Calculated properties

Calculations on a complex of substitutional vanadium on the Si site and a F interstitial defect in 4H-carborundum (4H polytype, charge -1, spin 1/2, on the hexagonal site of Si, about Cs symmetry, nucleus: C with 3 Si at 1.85 to 1.87 Å and 1 V at 1.99 Å, 1.99 Å from the atom with the most spin) with DD-PBE0 on HSE06 geometries (remark: a mean over unlike nuclei or directions) yield an isotropic ¹³C hyperfine coupling a of -14.9 MHz, an axial ¹³C hyperfine coupling b (A∥ = a + 2b) of -1.35 MHz and a net spin on the atom (in its Voronoi cell) of 0.002 electrons.
With DFT-HSE06, we obtain for the (Ge_C + O_C) complex in cubic diamond (carbon) (charge -1, spin 1/2, about C1 symmetry, nucleus: C with 4 C at 1.53 to 1.55 Å, 2.32 Å from the atom with the most spin) an isotropic ¹³C hyperfine coupling a of 23.7 MHz, an axial ¹³C hyperfine coupling b (A∥ = a + 2b) of 2.18 MHz, a net spin on the atom (in its Voronoi cell) of 0.020 electrons, a net s spin on the atom (in its PAW sphere) of 0.003 electrons and a net p spin on the atom (in its PAW sphere) of 0.009 electrons.